Simulation summary

[r2SCAN+rVV10] TaBSe in R-3m: crystallographic density Dx = 9.95 g cm⁻³, E_compound − E_competing phases = -34 meV atom⁻¹, cohesive energy = 6.62 eV/atom, N(EF) = 0.16 per eV per atom
[r2SCAN+DMFT at 600 K with no U on the anions, paramagnetic, from the conductivity under 0.5 eV] Ba2Ni3N2 in #41: DMFT plasma frequency from the optical conductivity below 0.5 eV = 2.49 eV
[Boltzmann equation in r2SCAN] MgZn3O4 in Pmn21, temperature: 300: isotropic average of the lattice thermal conductivity at room temperature at the r2SCAN level = 27.56 W m-1 K-1, smallest principal value of the lattice thermal conductivity tensor at room temperature from the Boltzmann transport equation with r²SCAN = 26.12 W m-1 K-1, ratio of maximum to minimum directional lattice thermal conductivity at room temperature from the Boltzmann transport equation with the r2SCAN functional = 1.16, average relative linewidth ⟨Γ/ω⟩ at room temperature from the r2SCAN phonon Boltzmann equation = 1.02 %, wave-like tunneling fraction of the lattice thermal conductivity at room temperature from the Boltzmann transport equation with r2SCAN = 1.00 %
[DFT-r2SCAN] CsPtTl4 in #51: crystallographic density Dx = 9.92 g cm⁻³, E_compound − E_competing phases = -4 meV atom⁻¹, cohesive energy = 2.63 eV/atom, N(EF) = 0.42 per eV per atom
[DFT-r2SCAN] pyrochlore Tm2Mn2O7: shear modulus = 128 GPa, Young's modulus E = 323 GPa
[linear response in r2SCAN] Hf3ZrO in Cm: λep (r2SCAN) = 0.46
[DFT-r2SCAN] Y2CuGaGe2 in #25: ρph(300 K) along the best-conducting direction (r2SCAN, SOC-corrected where applicable) = 32.33 micro-ohm cm
[DFT-r2SCAN] U2Co3Si in #194, (21-30) facet: vacuum work function = 3.62 eV
[r2SCAN with independent particles and r2SCANh's gap] kesterite Cu2ZnGeS4 in I-4, gap: own, wavelength: 589, thickness: 500: polarization anisotropy of the absorption onset = 0.09 eV, abs. coeff. (589 nm) = 3.36 per μm, photovoltaic efficiency limit for an absorber thickness of 500 nm = 23.9 %, electronic contribution to the relative permittivity at the independent-particle level = 7.23 [lab value: Cu2ZnGeS4 (phase not stated): electronic permittivity 6.3 (Sellmeier extrapolation to infinite wavelength, spectroscopic ellipsometry)]
[r2SCAN+rVV10] keithconnite (Pd20Te7): E_f = -0.29 eV/atom
[DFT-r2SCAN] Ti3PdC2 in #194 (remark: the magnetic order is undecided): magnetic moment = 0.07 μB/atom
[DFT-r2SCAN] Ba2YAs3 in #12, (131) facet: ionization potential = 2.98 eV